Compound & Symmetry & System & Method & Remark & Result \\
\hline
PbGe4SiN8 & I-4, tetragonal & +0.8% uniaxial strain along [001] & DFT-HSE06 & - & average Poisson strain -0.286 % \\
Ni3CuO & Pm-3m, cubic & - & DFT-PBEsol & - & electronic density of states near the Fermi level (within about 0.2 eV) 0.878 states/eV per atom; modulus of rigidity (Hill average) 54.07 GPa; E_Hill 148.9 GPa; C11 337.0 GPa; C12 133.5 GPa; C44 34.40 GPa \\
Sc4In3N7 & I4/mmm, tetragonal & at 6 GPa & mBEEF & - & average electron effective mass 0.36 m_e \\
Ca3CdO4 & Pmmm, orthorhombic & - & DFT (LDA) & - & theoretical min. direct gap 2.519 eV \\
Sr3WS6 & C2/m, monoclinic & - & DFT-HSE06 & - & theoretical min. direct gap 1.106 eV \\
Cd2Zn2SeTe3 & P-4m2 & - & DFT-PBEsol & - & volume per atom 29.4 Å^3/atom \\
MnFePtNi5 & Amm2, orthorhombic & on the lattice of MnFeCoNi5 & DFT-PBEsol & - & bulk modulus K 298 GPa \\
Ca2USb2O10 & C2/m & - & DFT-PBEsol & - & volume per atom 14.0 Å^3/atom \\
NaSr3Pd & I4mm, tetragonal & - & DFT-HSE06 & - & softest optical mode frequency at q = 0 (negative if unstable) 57.38 1/cm \\
Rb2MoF6 & P-3m1, trigonal & - & MACE-MPA-0 (machine-learned potential) & - & volume per atom 18.9 Å^3/atom \\
rhombohedral Bi & - & -0.75% uniaxial strain along [11-20] & DFT-PBEsol & doubtful: the k-mesh, or the interpolation on it, may be too coarse & electronic density of states near the Fermi level (within about 0.2 eV) 0.112 states/eV per atom \\
Mo3Si2 & P4/mbm, tetragonal & - & DFT-HSE06 & - & theoretical band-gap energy 0.00 eV \\
Cr2Se2ClI & Pmm2 & +1% biaxial strain in the (001) plane & HSE12s & - & theoretical band-gap energy 1.13 eV \\
Hf2ZrCrN4 & Pmmm, orthorhombic & - & DFT-PBEsol & - & bulk modulus K 265 GPa \\
CaPbSn2O6 & P4/mmm, tetragonal & - & DFT-r2SCAN & - & volume per atom 13.3 Å^3/atom \\
C6H6IAs & P2_1/m, monoclinic & - & DFT (LDA) & doubtful: it includes the strain energy of another functional's geometry & ΔHf 0.08 eV atom⁻¹ \\
ScPt5Pb2 & I4/mmm, tetragonal & - & PET-OMAD-S (machine-learned potential) & - & ΔHf -0.53 eV atom⁻¹ \\
SnPbAs2 & R3m & - & r2SCAN+rVV10 & - & softest optical mode frequency at q = 0 (negative if unstable) 51.79 1/cm \\
CrTa4NbC6 & P2/m, monoclinic & - & PET-OMat-S (machine-learned potential) & - & ΔHf -0.46 eV atom⁻¹ \\
CoTaNbSb3 & I212121 & - & PET-OMat-S (machine-learned potential) & - & modulus of rigidity (Hill average) 54.35 GPa; E_Hill 142.0 GPa; Poisson's ratio (Voigt–Reuss–Hill average) 0.306; speed of sound (longitudinal, polycrystalline) 4.461 km s⁻¹; polycrystalline transverse sound velocity 2.359 km s⁻¹; θD from elastic constants 290.3 K \\
MnIr2Sn & Fm-3m, cubic & - & DFT-r2SCAN & doubtful: the cell is unstable against strain in DFT & C11 195.5 GPa; C12 232.3 GPa; C44 117.1 GPa \\
In4Al2P5As & P3m1, trigonal & +1.6% biaxial strain in the (0001) plane, other dimensions held & DFT-r2SCAN & - & average electron effective mass 0.10 m_e \\
Al7P5Sb2 & R3m, rhombohedral & - & SevenNet-0 (machine-learned potential) & - & C44 22.80 GPa; Poisson's ratio (Voigt–Reuss–Hill average) 0.329; Vickers hardness (empirical model) 4.188 GPa; speed of sound (longitudinal, polycrystalline) 5.974 km s⁻¹; polycrystalline transverse sound velocity 3.019 km s⁻¹; θD from elastic constants 354.9 K \\
TiWAl10 & P312, trigonal & +1.5% biaxial strain in the (0001) plane, other dimensions held & SCAN+rVV10 & - & theoretical band-gap energy 0.00 eV \\